Simulation summary

Q: What does ωB97M-V//ωB97X-D3(BJ) give for gaseous Mo(SiHCl2)Cl3?
A: The multiplicity of the electronic ground state is 3.

Task: estimate the ωB97M-V//ωB97X-D3(BJ) result for gaseous TaOF (name: fluorooxotantalum) (remark: spin-contaminated).
Answer: 2S+1 (ground state) 1

Q: What does ωB97M-V//PBE0-D3(BJ) give for gaseous SnF (remark: spin-orbit coupling is treated only roughly)?
A: The ground-state 2S+1 is 2.

Task: estimate the ωB97M-V//ωB97X-D3(BJ) result for gaseous Ru(CO)4(N2)⁺ (cation of: tetracarbonyl(dinitrogen)ruthenium).
Answer: 2S+1 (ground state) 2

Task: estimate the ωB97M-V//ωB97X-D3(BJ) result for gaseous LuH2⁺ (cation of: lutetium dihydride).
Answer: 2S+1 (ground state) 1

Q: What does ωB97M-V//ωB97X-D3(BJ) give for gaseous InMe(AsH3) (name: (arsine)(methyl)indium)?
A: The 2S+1 (ground state) is 1.

Q: What does ωB97M-V//PBE0-D3(BJ) give for gaseous Ru(C2Me2)(CO)4 (C2Me2: 2-butyne)?
A: The ground-state 2S+1 is 1.

Task: estimate the ωB97M-V//ωB97X-D3(BJ) result for gaseous Sn(OtBu)⁻ (anion of: (tert-butoxo)tin).
Answer: 2S+1 (ground state) 3

Task: estimate the ωB97M-V//ωB97X-D3(BJ) result for gaseous CoCl2(OMe2)⁻ (in loosely held pieces, anion of: dichloro(dimethyl ether)cobalt).
Answer: 2S+1 (ground state) 3

Task: estimate the ωB97M-V//PBE0-D3(BJ) result for gaseous MnCl3.
Answer: ground-state 2S+1 5

Q: What does ωB97M-V//ωB97X-D3(BJ) give for gaseous SnH(vinyl) (name: hydrido(vinyl)tin)?
A: The 2S+1 (ground state) is 1.

Task: estimate the ωB97M-V//PBE0-D3(BJ) result for gaseous Zr(NMe2)3.
Answer: ground-state 2S+1 2

Task: estimate the ωB97M-V//ωB97X-D3(BJ) result for gaseous CHBrI⁺ (cation of: bromoiodomethyl radical).
Answer: 2S+1 (ground state) 1

Q: What does ωB97M-V//ωB97X-D3(BJ) give for gaseous NbI⁺ (cation of: niobium monoiodide)?
A: The 2S+1 (ground state) is 4.

Task: estimate the ωB97M-V//ωB97X-D3(BJ) result for gaseous HfHF⁻ (anion of: fluorohydridohafnium).
Answer: 2S+1 (ground state) 2

Task: estimate the ωB97M-V//ωB97X-D3(BJ) result for gaseous AlClBr⁻ (anion of: bromochloroaluminium).
Answer: 2S+1 (ground state) 1

Task: estimate the ωB97M-V//ωB97X-D3(BJ) result for gaseous CH3OO⁺ (cation of: methylperoxyl radical) (remark: the ion is at best metastable).
Answer: 2S+1 (ground state) 3

Q: What does ωB97M-V//ωB97X-D3(BJ) give for gaseous RuBr(CO)3⁺ (cation of: bromotricarbonylruthenium)?
A: The 2S+1 (ground state) is 1.

Q: What does ωB97M-V//ωB97X-D3(BJ) give for gaseous Mo(CO)2(PH3)⁻ (anion of: dicarbonyl(phosphine)molybdenum)?
A: The 2S+1 (ground state) is 2.

Q: What does ωB97M-V//ωB97X-D3(BJ) give for gaseous MnH(CO)5⁺ (cation of: pentacarbonylhydridomanganese)?
A: The 2S+1 (ground state) is 2.

Task: estimate the ωB97M-V//ωB97X-D3(BJ) result for gaseous Mo(cod)(CO)⁻ (anion of: carbonyl(1,5-cyclooctadiene)molybdenum).
Answer: 2S+1 (ground state) 2

Task: estimate the ωB97M-V//ωB97X-D3(BJ) result for gaseous CoH2(CO)3 (remark: a species has a lower, rearranged form).
Answer: multiplicity of the electronic ground state 2

Q: What does ωB97M-V//ωB97X-D3(BJ) give for gaseous V(CF3)Cl3⁺ (cation of: trichloro(trifluoromethyl)vanadium)?
A: The 2S+1 (ground state) is 1.

Q: What does ωB97M-V//PBE0-D3(BJ) give for gaseous Ir(acac)(C4H6) (C4H6: butadiene, acac: acetylacetonato)?
A: The ground-state 2S+1 is 1.

Task: estimate the ωB97M-V//ωB97X-D3(BJ) result for gaseous V(NH2)3 (name: triamidovanadium).
Answer: 2S+1 (ground state) 3

Q: What does ωB97M-V//ωB97X-D3(BJ) give for gaseous MoCl4(OiPr)⁻ (anion of: tetrachloro(isopropoxo)molybdenum)?
A: The 2S+1 (ground state) is 3.

Q: What does ωB97M-V//ωB97X-D3(BJ) give for gaseous PdH2⁺ (rearranged, cation of: palladium dihydride)?
A: The 2S+1 (ground state) is 2.

Q: What does ωB97M-V//ωB97X-D3(BJ) give for gaseous CdMe⁻ (anion of: methylcadmium)?
A: The 2S+1 (ground state) is 1.

Task: estimate the ωB97M-V//ωB97X-D3(BJ) result for gaseous Nb(O)H2⁺ (rearranged, cation of: dihydridooxoniobium) (remark: a ground state's spin is unsure).
Answer: 2S+1 (ground state) 3

Task: estimate the ωB97M-V//ωB97X-D3(BJ) result for gaseous Ir(allyl)⁺ (cation of: (allyl)iridium).
Answer: 2S+1 (ground state) 2

Q: What does ωB97M-V//ωB97X-D3(BJ) give for gaseous Mo(N2) (name: (dinitrogen)molybdenum)?
A: The 2S+1 (ground state) is 7.

Task: estimate the ωB97M-V//ωB97X-D3(BJ) result for gaseous NH⁺ (cation of: imidogen) (remark: a ground state's spin is unsure).
Answer: 2S+1 (ground state) 2